NOP (I2_12_12_1), -3% equibiaxial strain in (010)
functional: PET-MAD-S 1.6 (machine-learned potential)
volume: 11.8 Å³/atom